Computed values

We ran r2SCAN on monoclinic Na₅Co₃O₈ (C2/m, No. 12) and found that its ΔHf is -1.48 eV atom⁻¹.
When tetragonal KH₄BO₄ (I4̄, No. 82) is calculated with DD-r2SCANH, the lowest direct band-to-band transition energy minus band gap in DD-r2SCANH is 0.31 eV.
We ran r2SCAN+D3 on monoclinic Cs₂ScSbTe₄ (P2/m, No. 10) and found that its ΔHf is -1.05 eV atom⁻¹.
We ran PBE on monoclinic K₂AgMnCl₆ (P2₁/c, No. 14) and found that its magnetic moment per atom is 0.40 μB per atom.